Computed values

1. Pt₇Al₃O₆ [P-3m1]: r2SCAN, intrinsic part, bands filled at 300 K spin Hall conductivity in r2SCAN with the spin along its own flow 766 ħ/e S/cm, spin Hall conductivity in r2SCAN 683 ħ/e S/cm
2. ZnBeTe₂ [I-42d]: r2SCAN meta-GGA formation energy -0.51 eV per atom
3. SrCa₅O₆ [C2/m]: PBE0, of the electrons alone, at long wavelengths birefringence 0.001, refractive index 1.827
4. MgAl₄SiP₆ [C222], temperature: 300: Boltzmann equation in r2SCAN mean lattice thermal conductivity in r2SCAN at 300 K 49.3 W/(m K), lattice thermal conductivity in its worst direction at 300 K by the Boltzmann equation in r2SCAN 43.07 W/(m K), ratio of the best direction's lattice thermal conductivity to the worst's at 300 K by the Boltzmann equation in r2SCAN 1.22, mean width of the phonons, as a share of their frequency, at 300 K by the Boltzmann equation in r2SCAN 0.35 %, share of the lattice thermal conductivity that is tunnelling between modes at 300 K by the Boltzmann equation in r2SCAN 0.62 %
5. YTh3In2 [Fmm2]: r2SCAN meta-GGA bulk modulus 63 GPa
6. HfZrTa₂O₉ [Pm]: r2SCAN meta-GGA volume 14.0 Å³ per atom
7. SiB4CP4 [R3m], temperature: 300: r2SCAN meta-GGA lattice thermal conductivity in its best direction at 300 K by the Boltzmann equation in r2SCAN 373.77 W/(m K), mean lattice thermal conductivity with one isotope of each element at 300 K by the Boltzmann equation in r2SCAN 360.87 W/(m K), share of the heat-carrying phonons' scattering that is by four-phonon collisions at 300 K by the Boltzmann equation in r2SCAN 1.9 %, free path beyond which half of the heat is carried at 300 K by the Boltzmann equation in r2SCAN 424.0 nm, lattice thermal conductivity along a at 300 K by the Boltzmann equation in r2SCAN 373.77 W/(m K), lattice thermal conductivity along b at 300 K by the Boltzmann equation in r2SCAN 373.77 W/(m K)
8. InGaS₂ [Pnma]: r2SCAN+rVV10 bulk modulus 34 GPa
9. WMoS₄ [P-6m2], carriers: holes: PBEsol, with HSE06's band energies hole mobility from full matrix elements, along the best axis 670 cm²/(V s), hole mobility in the basal plane 670 cm²/(V s), hole mobility along c, where the crystal is tetragonal, trigonal or hexagonal 310 cm²/(V s), weighted hole mobility, the mobility times the density-of-states mass to the power 3/2 260 cm²/(V s), momentum relaxation time of holes 190 fs, size of the Seebeck coefficient with 10¹⁸ holes per cm³, by that model 380 μV/K
10. MgAl₂Ti₃O₁₀ [P-1], (001) face: r2SCAN meta-GGA surface energy 1.25 J/m²
11. germanium diselenide [I4₁/a]: HSE06+D3 formation energy -0.27 eV per atom; vs expt.: GeSe2 (phase not stated): formation enthalpy = -93.2 kJ/mol (298.15 K)
12. TaOBr₂ [C2/m]: vdW-DF-cx density 6.57 g/cm³, energy above competing phases 7 meV/atom
13. Sc₇S₈ [Fm-3m]: r2SCAN meta-GGA shear modulus 63 GPa, Young's modulus 155 GPa
14. CuSi₂O₅ [Pnma]: HSE06 hybrid DFT (remark: the magnetic order is undecided) largest atomic moment 0.76 μB, magnetisation 0.08 T
15. sodium orthostannate [P-1]: r2SCAN meta-GGA density 3.42 g/cm³, energy above competing phases 26 meV/atom, cohesive energy 3.81 eV/atom
16. AgRh2Ir3Sb4Te2Se6 [P-3], gap: HSE06, wavelength: 365, period: 100, width: 30, height: 150: r2SCAN+rVV10, with independent particles film's refractive index n at 365 nm 3.57, film's extinction coefficient k at 365 nm 2.42
17. FeCo₂Si₆ [P-3m1]: r2SCAN meta-GGA volume 12.6 Å³ per atom
18. HfZr₅N₈ [P2₁/m]: r2SCAN meta-GGA volume 12.4 Å³ per atom
19. Ni₈BeGe₃ [Pm]: r2SCAN meta-GGA rise of the highest Raman-active line for 1% of linear compression 18.6 cm⁻¹
20. GaSbS₄ [I-4]: r2SCAN+rVV10 bulk modulus 21 GPa
21. MnCoSn [Cmcm]: r2SCAN meta-GGA volume 15.5 Å³ per atom
22. Ti2GeSi3 [C2221]: r2SCAN with the coupling to phonons Sommerfeld coefficient γ in r2SCAN, with any correction for spin-orbit coupling 6.88 mJ/(mol K²)
23. Pt4Te3Se [R3m], spin-orbit: if heavy: the bands' velocities (r2SCAN, with PBEsol's spin-orbit correction) plasma energy in r2SCAN, with any correction for spin-orbit coupling 5.01 eV
24. Nd₂MoO₆ [C2/c], temperature: 300: Boltzmann equation in r2SCAN mean lattice thermal conductivity in r2SCAN at 300 K 2.66 W/(m K), lattice thermal conductivity in its worst direction at 300 K by the Boltzmann equation in r2SCAN 2.31 W/(m K), ratio of the best direction's lattice thermal conductivity to the worst's at 300 K by the Boltzmann equation in r2SCAN 1.33, mean width of the phonons, as a share of their frequency, in r2SCAN at 300 K 2.4 %, share of the lattice thermal conductivity that is tunnelling between modes at 300 K by the Boltzmann equation in r2SCAN 19.35 %
25. SrCuPF [P4/nmm]: r2SCAN meta-GGA formation energy -1.98 eV per atom
26. Sr₄Hf₃Si(BO₃)₈ [R-3]: r2SCAN meta-GGA (remark: without LO-TO splitting) highest zone-center phonon 1405 cm⁻¹
27. Zn₂W₃O₈ [R3m]: r2SCAN+U volume 11.5 Å³ per atom
28. Zn2SnS4 [I-42m]: r2SCAN meta-GGA bulk modulus 42 GPa
29. HfGeBr₃Cl₃ [R3]: r2SCAN meta-GGA formation energy -1.41 eV per atom
30. SbSiTe₃ [P-31c]: HSE06+D3 formation energy -0.12 eV per atom
31. CaSn₄Te₅ [I4/m], (112) face: r2SCAN+rVV10 surface energy 0.39 J/m²
32. Mg2PdZnGe2 [P-4m2], spin-orbit: if heavy: r2SCAN meta-GGA phonon-limited resistivity at 300 K along the best direction 13.31 μΩ cm, ratio of the highest to the lowest resistivity by direction 1.64, phonon-limited resistivity at 77 K by Ziman's formula in r2SCAN, with any correction for spin-orbit coupling 2.68 μΩ cm, rise of the phonon-limited resistivity with temperature at 300 K in r2SCAN, with any correction for spin-orbit coupling 0.356 % per K, Drude lifetime of the electrons at 300 K in r2SCAN, with any correction for spin-orbit coupling 11.4 fs, plasma energy in r2SCAN, with any correction for spin-orbit coupling 5.29 eV